DFT results

formula & space group & theory & result \\
\hline
GdCm(PO$_{4}$)$_{2}$ & I$\bar{4}$m2 & r²SCAN & energy offset of the next same-spin conduction band 0.00 eV; separation between E$_{c}$↑ and E$_{c}$↓ 0.53 eV; hole effective mass m$_{h}$* 8.5 mₑ; valence band DOS mass 8.2 mₑ; effective density of states for holes at T = 300 K 5.9e+20 cm⁻³; E(VB) − E(VB−1) in the spin channel of the valence-band maximum 0.00 eV \\
KRuF6 & R-3m & r²SCAN & energy offset of the next same-spin conduction band 0.00 eV; valence band DOS mass 49 mₑ; effective density of states for holes at T = 300 K 8.7e+21 cm⁻³; E(VB) − E(VB−1) in the spin channel of the valence-band maximum 0.00 eV \\